DFT results

amorphous multicomponent oxide with In, Ga and Zn cations in a mole ratio of 3:1:2, In atom (bonded to 6 O at 2.13 to 2.33 Å), defect-free, melt-quenched sample 1 / LAK on r2SCAN geometries (remark: such values missed their lab check, which had only other elements; a learned potential made the glass) / ¹¹⁵In NQCC (C_Q): -191 MHz
amorphous multicomponent oxide with In, Ga and Zn cations in a mole ratio of 2:1:3, In atom (bonded to 6 O; 2.73 Å from the defect) at interstitial H (charge -1; as a hydroxyl; nearest metals Zn at 2.4 Å, Zn at 2.5 Å, In at 2.6 Å, In at 2.6 Å and In at 2.7 Å) / LAK on r2SCAN geometries (remark: such values missed their lab check, which had only other elements; a learned potential made the glass; metals trap two of the electrons, and in HSE06 such forms are almost never as stable as charge +1; includes a lasting rearrangement of the glass) / ¹¹⁵In NQCC (C_Q): 189 MHz
amorphous InGaZnO4 with a low mass density of 4.75 g cm⁻³, In atom (bonded to 5 O at 2.08 to 2.24 Å), defect-free, melt-quenched sample 6 / r²SCAN (remark: such values missed their lab check, which had only other elements; a learned potential made the glass) / ¹¹⁵In NQCC (C_Q): 141 MHz / electric field gradient asymmetry parameter: 0.55
amorphous multicomponent oxide with In, Ga and Zn cations in a mole ratio of 2:1:2, In atom (bonded to 4 O at 2.00 to 2.11 Å) (the lower in coupling of 2 such), defect-free, melt-quenched sample 1 / r2SCAN with semicore states (remark: such values missed their lab check, which had only other elements; a learned potential made the glass) / ¹¹⁵In NQCC (C_Q): -272 MHz
amorphous oxide of In and Ga in the atomic ratio 3:1, In atom (bonded to 6 O at 2.11 to 2.50 Å), defect-free, melt-quenched sample 3 / LAK on r2SCAN geometries (remark: such values missed their lab check, which had only other elements; a learned potential made the glass) / ¹¹⁵In NQCC (C_Q): 225 MHz
amorphous oxide of In and Zn in the atomic ratio 1:1, In atom (bonded to 5 O; 3.89 Å from the defect) at an O vacancy holding one H (charge +1; as H on metal; the missing O was bonded to 1 In and 3 Zn; nearest metals Zn at 1.9 Å, Zn at 2.0 Å, Zn at 2.2 Å, In at 2.4 Å and Zn at 3.0 Å) / HSE06 on r2SCAN geometries (remark: such values missed their lab check, which had only other elements; a learned potential made the glass) / ¹¹⁵In NQCC (C_Q): 178 MHz
amorphous multicomponent oxide with In, Ga and Zn cations in a mole ratio of 3:1:1, In atom (bonded to 6 O; 3.82 Å from the defect) at an O vacancy holding one H (charge +1; as H on metal; the missing O was bonded to 3 In; nearest metals In at 2.1 Å, In at 2.1 Å, In at 2.1 Å, Ga at 3.5 Å and In at 3.8 Å) / LAK on r2SCAN geometries (remark: such values missed their lab check, which had only other elements; a learned potential made the glass; the sign means little, as η is near 1) / ¹¹⁵In NQCC (C_Q): 160 MHz
amorphous oxide of In and Zn in the atomic ratio 1:2, In atom (bonded to 6 O; 2.98 Å from the defect) at interstitial H (charge -1; as a hydroxyl; nearest metals In at 2.6 Å, Zn at 2.7 Å, In at 2.8 Å, Zn at 2.8 Å and Zn at 2.9 Å) / LAK on r2SCAN geometries (remark: such values missed their lab check, which had only other elements; a learned potential made the glass; metals trap two of the electrons, and in HSE06 such forms are almost never as stable as charge +1; includes a lasting rearrangement of the glass) / ¹¹⁵In NQCC (C_Q): -277 MHz
amorphous In-Ga-Zn oxide (In:Ga:Zn = 10:1:1), In atom (bonded to 5 O and 1 H; to 6 O without the defect; 2.06 Å from the defect) at an O vacancy holding one H (charge +1; as H on metal; the missing O was bonded to 3 In; nearest metals In at 1.8 Å, In at 2.2 Å, In at 2.3 Å, In at 3.2 Å and In at 3.6 Å) / LAK on r2SCAN geometries (remark: such values missed their lab check, which had only other elements; a learned potential made the glass) / ¹¹⁵In NQCC (C_Q): -150 MHz
amorphous multicomponent oxide with In, Ga and Zn cations in a mole ratio of 3:2:1, In atom (bonded to 5 O at 2.06 to 2.20 Å), defect-free, melt-quenched sample 1 / r²SCAN (remark: such values missed their lab check, which had only other elements; a learned potential made the glass; the sign means little, as η is near 1) / ¹¹⁵In NQCC (C_Q): 106 MHz / electric field gradient asymmetry parameter: 0.97
amorphous In-Ga-Zn oxide (In:Ga:Zn = 2:2:1), In atom (bonded to 5 O at 2.05 to 2.15 Å), defect-free, quenched sample 8 / LAK on r2SCAN geometries (remark: such values missed their lab check, which had only other elements; a learned potential made the glass; the sign means little, as η is near 1) / ¹¹⁵In NQCC (C_Q): 214 MHz
amorphous oxide of In and Zn in the atomic ratio 1:3, In atom (bonded to 5 O; 3.66 Å from the defect) at interstitial H (charge -1; as a hydroxyl; nearest metals In at 2.4 Å, Zn at 2.5 Å, Zn at 2.6 Å, Zn at 2.8 Å and Zn at 2.9 Å) / LAK on r2SCAN geometries (remark: such values missed their lab check, which had only other elements; a learned potential made the glass; it may ionize in a larger cell; metals trap two of the electrons, and in HSE06 such forms are almost never as stable as charge +1; includes a lasting rearrangement of the glass) / ¹¹⁵In NQCC (C_Q): 133 MHz
amorphous In2O3, In atom (bonded to 5 O; 3.92 Å from the defect) at an O vacancy holding two H (charge +2; as one H on metal and a hydroxyl; the missing O was bonded to 4 In; nearest metals In at 2.0 Å, In at 2.1 Å, In at 2.7 Å, In at 2.8 Å and In at 3.8 Å) / r²SCAN (remark: such values missed their lab check, which had only other elements; a learned potential made the glass) / ¹¹⁵In NQCC (C_Q): -253 MHz / electric field gradient asymmetry parameter: 0.85
amorphous In-Zn oxide (In:Zn = 5:1), In atom (bonded to 5 O; to 6 O without the defect; 2.62 Å from the defect) at an O vacancy holding one H (charge +1; as H on metal; the missing O was bonded to 4 In and 1 Zn; nearest metals Zn at 1.9 Å, In at 2.4 Å, In at 2.6 Å, In at 2.8 Å and In at 2.8 Å) / LAK on r2SCAN geometries (remark: such values missed their lab check, which had only other elements; a learned potential made the glass) / ¹¹⁵In NQCC (C_Q): -186 MHz
amorphous multicomponent oxide with In, Ga and Zn cations in a mole ratio of 4:1:1, In atom (bonded to 6 O at 2.07 to 2.38 Å), defect-free, melt-quenched sample 4 / r²SCAN (remark: such values missed their lab check, which had only other elements; a learned potential made the glass) / ¹¹⁵In NQCC (C_Q): 247 MHz / electric field gradient asymmetry parameter: 0.21
amorphous multicomponent oxide with In, Ga and Zn cations in a mole ratio of 2:1:1, In atom (bonded to 5 O; 3.48 Å from the defect) at interstitial H (charge +1; as a hydroxyl; nearest metals Ga at 2.4 Å, In at 2.7 Å, In at 2.8 Å, Ga at 2.9 Å and Zn at 3.0 Å) / LAK on r2SCAN geometries (remark: such values missed their lab check, which had only other elements; a learned potential made the glass) / ¹¹⁵In NQCC (C_Q): 252 MHz
amorphous oxide of In and Ga in the atomic ratio 2:1, In atom (bonded to 5 O at 2.11 to 2.24 Å), defect-free, melt-quenched sample 2 / r2SCAN with semicore states (remark: such values missed their lab check, which had only other elements; a learned potential made the glass; the sign means little, as η is near 1) / ¹¹⁵In NQCC (C_Q): -207 MHz
amorphous multicomponent oxide with In, Ga and Zn cations in a mole ratio of 5:1:6, In atom (bonded to 6 O; 2.24 Å from the defect) at interstitial H (charge -1; as a hydroxyl; nearest metals In at 2.2 Å, Zn at 2.4 Å, Zn at 2.5 Å, In at 2.5 Å and In at 2.9 Å) / r²SCAN (remark: such values missed their lab check, which had only other elements; a learned potential made the glass; metals trap two of the electrons, and in HSE06 such forms are almost never as stable as charge +1; includes a lasting rearrangement of the glass) / ¹¹⁵In NQCC (C_Q): 150 MHz / electric field gradient asymmetry parameter: 0.63
amorphous In-Ga-Zn oxide (In:Ga:Zn = 1:2:1), In atom (bonded to 5 O at 2.08 to 2.28 Å), defect-free, quenched sample 1 / r²SCAN (remark: such values missed their lab check, which had only other elements; a learned potential made the glass) / ¹¹⁵In NQCC (C_Q): 224 MHz / electric field gradient asymmetry parameter: 0.54
amorphous multicomponent oxide with In, Ga and Zn cations in a mole ratio of 5:1:3, In atom (bonded to 6 O at 2.11 to 2.32 Å), defect-free, melt-quenched sample 3 / LAK on r2SCAN geometries (remark: such values missed their lab check, which had only other elements; a learned potential made the glass) / ¹¹⁵In NQCC (C_Q): -165 MHz
amorphous In-Ga-Zn oxide (In:Ga:Zn = 1:1:4), In atom (bonded to 5 O; 3.60 Å from the defect) at an O vacancy holding one H (charge +1; as H on metal; the missing O was bonded to 1 Ga and 3 Zn; nearest metals Ga at 1.7 Å, Zn at 1.9 Å, Zn at 2.5 Å, Zn at 2.6 Å and Zn at 3.2 Å) / LAK on r2SCAN geometries (remark: such values missed their lab check, which had only other elements; a learned potential made the glass; includes a lasting rearrangement of the glass) / ¹¹⁵In NQCC (C_Q): 161 MHz